Q: What does vdW-DF3-opt2 give for Hg2PtI6 [P-1, No. 2]?
A: The crystal density is 7.36 g/cm³ and the energy relative to the most stable decomposition products is 64 meV/atom.

Q: What does r2SCAN+U give for V2Cl5F [Fdd2, No. 43]?
A: The crystal density is 2.69 g/cm³ and the energy relative to the most stable decomposition products is 21 meV/atom.

Task: estimate the DFT (r2SCAN) result for CsFeSiO4 [Pna21].
Answer: crystal density 3.84 g/cm³, energy relative to the most stable decomposition products -28 meV/atom and cohesive energy 5.44 eV/atom

Task: estimate the DFT (r2SCAN) result for Mn3CoAs2 [P4/nmm].
Answer: crystal density 7.02 g/cm³, cohesive energy 3.71 eV/atom and N(EF) 0.43 per eV per atom

Task: estimate the DFT (r2SCAN) result for Rb2NaTaS4 [Fddd, No. 70].
Answer: crystal density 3.18 g/cm³, energy relative to the most stable decomposition products 46 meV/atom and cohesive energy 4.21 eV/atom

Task: estimate the DFT (PBE) result for ScRu3B [Pm-3m, No. 221].
Answer: crystal density 8.52 g/cm³, energy relative to the most stable decomposition products 152 meV/atom, cohesive energy 6.43 eV/atom and N(EF) 1.52 per eV per atom

Q: What does DFT (r2SCAN) give for Cs2Rh3Hg2Pb5 [P-62m, No. 189]?
A: The crystal density is 8.75 g/cm³, the energy relative to the most stable decomposition products is 10 meV/atom, the cohesive energy is 2.95 eV/atom and the N(EF) is 0.32 per eV per atom.

Task: estimate the DFT (r2SCAN) result for Hf6CoGa2 [P-62m, No. 189].
Answer: crystal density 12.28 g/cm³, energy relative to the most stable decomposition products 11 meV/atom, cohesive energy 5.79 eV/atom and N(EF) 1.08 per eV per atom

Task: estimate the DFT (r2SCAN) result for Na2RhO3 [C2/m, No. 12].
Answer: crystal density 4.93 g/cm³, energy relative to the most stable decomposition products -37 meV/atom, cohesive energy 4.09 eV/atom and N(EF) 0.14 per eV per atom

Q: What does r2SCAN+rVV10 give for SrMgSnF6 [Pmn21, No. 31]?
A: The crystal density is 4.30 g/cm³, the energy relative to the most stable decomposition products is 23 meV/atom and the cohesive energy is 4.91 eV/atom.

Task: estimate the DFT (r2SCAN) result for Na2RuTaO6 [P21/c, No. 14].
Answer: crystal density 6.30 g/cm³ and energy relative to the most stable decomposition products 20 meV/atom

Task: estimate the DFT (r2SCAN) result for Cu3ScSe3 [R-3, No. 148].
Answer: crystal density 6.07 g/cm³, energy relative to the most stable decomposition products 24 meV/atom and cohesive energy 4.11 eV/atom
Experimentally, Cu3ScSe3 (trigonal, Cu2Gd2/3Se2 type) has a density of 6.34 g/cm³ (X-ray).

Task: estimate the DFT (r2SCAN) result for WFe4Al3 [Im-3m].
Answer: crystal density 8.58 g/cm³, energy relative to the most stable decomposition products 101 meV/atom, cohesive energy 4.78 eV/atom and N(EF) 0.82 per eV per atom

Task: estimate the DFT (r2SCAN) result for K2AuBS4 [I4/mcm, No. 140] (NM calculation).
Answer: crystal density 3.85 g/cm³ and cohesive energy 3.71 eV/atom

Task: estimate the DFT (r2SCAN) result for NpVB4 [Cmmm, No. 65] (NM calculation).
Answer: crystal density 9.46 g/cm³, cohesive energy 6.14 eV/atom and N(EF) 1.324 per eV per atom

Task: estimate the DFT (PBE) result for ScHS [P63/mmc, No. 194].
Answer: crystal density 3.42 g/cm³, energy relative to the most stable decomposition products -27 meV/atom and cohesive energy 4.48 eV/atom

Task: estimate the r2SCAN+rVV10 result for Hg2O [C2/c].
Answer: crystal density 11.96 g/cm³, energy relative to the most stable decomposition products 33 meV/atom and cohesive energy 1.71 eV/atom

Task: estimate the r2SCAN+U result for Li3MgNbO5 [Cm, No. 8].
Answer: crystal density 3.90 g/cm³

Task: estimate the DFT (r2SCAN) result for Zr2Ni12P7 [P-6, No. 174].
Answer: crystal density 7.42 g/cm³, energy relative to the most stable decomposition products 1 meV/atom, cohesive energy 5.11 eV/atom and N(EF) 0.35 per eV per atom

Q: What does r2SCAN+rVV10 give for BiHgO2I [Cmcm, No. 63]?
A: The crystal density is 9.01 g/cm³ and the cohesive energy is 2.88 eV/atom.

Task: estimate the DFT (r2SCAN) result for Ga4O5 [Pmm2].
Answer: crystal density 4.34 g/cm³ and cohesive energy 4.69 eV/atom

Task: estimate the DFT (r2SCAN) result for LuRh5 [P6/mmm].
Answer: crystal density 11.65 g/cm³, energy relative to the most stable decomposition products 112 meV/atom, cohesive energy 5.54 eV/atom and N(EF) 1.16 per eV per atom

Task: estimate the DFT (r2SCAN) result for SrNi3Ir2Sb3 [Cmcm, No. 63].
Answer: crystal density 9.87 g/cm³, cohesive energy 4.49 eV/atom and N(EF) 0.48 per eV per atom

Q: What does DFT (r2SCAN) give for BaB2C4 [Amm2, No. 38]?
A: The crystal density is 3.66 g/cm³, the energy relative to the most stable decomposition products is -30 meV/atom, the cohesive energy is 6.70 eV/atom and the N(EF) is 0.01 per eV per atom.

Task: estimate the r2SCAN+U+rVV10 result for Tl8Co3Cl14 [C2/m].
Answer: crystal density 5.73 g/cm³ and energy relative to the most stable decomposition products 36 meV/atom

Q: What does r2SCAN+U give for KAg2MoF6 [R-3, No. 148]?
A: The crystal density is 4.71 g/cm³.

Task: estimate the DFT (r2SCAN) result for ZrFeH4 [Cmc21, No. 36].
Answer: crystal density 5.78 g/cm³, energy relative to the most stable decomposition products 37 meV/atom, cohesive energy 3.56 eV/atom and N(EF) 0.18 per eV per atom

Q: What does DFT (r2SCAN) give for BaCrH8 [I-4m2, No. 119]?
A: The crystal density is 3.23 g/cm³ and the cohesive energy is 2.46 eV/atom.

Q: What does DFT (r2SCAN) give for CdMoO3(SO4) [P21, No. 4]?
A: The crystal density is 3.37 g/cm³, the energy relative to the most stable decomposition products is 72 meV/atom and the cohesive energy is 4.63 eV/atom.

Q: What does r2SCAN+U give for FeCrO4 [Pc]?
A: The crystal density is 4.87 g/cm³.

Q: What does DFT (r2SCAN) give for La2NiAu [Pmma, No. 51]?
A: The crystal density is 8.76 g/cm³, the energy relative to the most stable decomposition products is 17 meV/atom, the cohesive energy is 4.55 eV/atom and the N(EF) is 0.79 per eV per atom.

Q: What does r2SCAN+U give for RbCo2F7 [I41/amd, No. 141]?
A: The crystal density is 4.03 g/cm³.